Q: What does LDA give for the (010) Ti<sub>2</sub>V<sub>3</sub>Si<sub>4</sub> surface (P2<sub>1</sub>/c) (t<sub>film</sub> = 9.6 Å)?
A: The work function is 4.03 eV.

Q: What does HSE06 give for the (010) LaYPt<sub>2</sub> surface (Amm2) (t<sub>film</sub> = 7.6 Å)?
A: The work function is 3.13 eV.

Task: estimate the LDA result for the (10-10) surface of LiTiTe2 (P-3m1) (10.1 Å film).
Answer: work function 4.72 eV

Task: estimate the HISS result for the (100) CuIn surface (I4/m) (t<sub>film</sub> = 14.1 Å).
Answer: work function 4.22 eV

Task: estimate the r2SCAN+D3(BJ) result for the (001) BaIrAs<sub>2</sub> surface (Cmcm) (t<sub>film</sub> = 9.0 Å).
Answer: work function 3.32 eV

Q: What does r2SCAN give for the (101) Zr<sub>5</sub>Ag surface (P4/mmm) (t<sub>film</sub> = 6.1 Å)?
A: The work function is 3.43 eV.

Task: estimate the r2SCAN result for the (0001) Mg<sub>4</sub>Pt<sub>3</sub> surface (R-3m) (t<sub>film</sub> = 14.1 Å).
Answer: work function 3.29 eV

Task: estimate the SG4 result for the (100) Pd<sub>2</sub>Au<sub>8</sub>Ag surface (C2/m) (t<sub>film</sub> = 14.0 Å).
Answer: work function 4.79 eV

Q: What does r2SCAN give for the (10-10) CoSn<sub>8</sub> surface (P-62m) (t<sub>film</sub> = 20.8 Å)?
A: The work function is 4.34 eV.

Q: What does r2SCAN+SOC give for a 2D form of AuSb<sub>2</sub>S<sub>2</sub> (P2<sub>1</sub>/m) (1L nanosheet)?
A: The work function is 5.48 eV.

Task: estimate the r2SCAN result for the (001) ZrNiSi surface (I4/mmm) (t<sub>film</sub> = 19.4 Å).
Answer: work function 2.98 eV

Q: What does r2SCAN give for the (100) MgRh<sub>2</sub>Zn<sub>2</sub> surface (P4/mbm) (t<sub>film</sub> = 10.3 Å)?
A: The work function is 4.28 eV.

Q: What does r2SCAN+SOC give for the (110) surface of Y2ZnIn (Fm-3m) (10.3 Å film)?
A: The work function is 3.71 eV.

Q: What does HSE06 give for the (10-10) surface of CrNi5 (P-62m) (14.7 Å film) (remark: doubtful)?
A: The work function is 3.96 eV.

Q: What does HISS give for the (110) surface of Mo3Cr4 (I4/mmm) (10.5 Å film)?
A: The work function is 4.72 eV.

Q: What does PBEsol give for the (110) Hf<sub>5</sub>Mn<sub>4</sub>Ru surface (P4/mmm) (t<sub>film</sub> = 4.4 Å)?
A: The work function is 4.03 eV.

Task: estimate the optB88-vdW result for the (100) surface of MgFe4Sn6 (I-42m) (9.8 Å film).
Answer: work function 4.15 eV

Q: What does r2SCAN give for a (010) film of Y2CuTe (about 11 Å thick (on the ordered crystal's own axes))?
A: The work function is 3.78 eV.

Task: estimate the LDA result for the (001) surface of ZrNiSi2 (Cmcm) (7.6 Å film).
Answer: work function 4.56 eV

Task: estimate the PBEsol result for the (11-20) CoAuIn<sub>3</sub> surface (P3m1) (t<sub>film</sub> = 6.7 Å).
Answer: work function 4.41 eV

Task: estimate the PBEsol result for the (11-20) Co<sub>2</sub>PdNi surface (P-6m2) (t<sub>film</sub> = 5.1 Å).
Answer: work function 4.57 eV

Task: estimate the HISS result for the (101) Ta<sub>2</sub>Rh<sub>2</sub>In surface (I4/mmm) (t<sub>film</sub> = 9.3 Å).
Answer: work function 4.15 eV

Q: What does HISS give for the (100) Pt<sub>4</sub>Pd<sub>4</sub>Bi surface (I4/mmm) (t<sub>film</sub> = 8.5 Å)?
A: The work function is 4.90 eV.

Task: estimate the HSE06 result for the (010) NbW<sub>3</sub>Mo<sub>8</sub> surface (Cmmm) (t<sub>film</sub> = 4.7 Å).
Answer: work function 3.91 eV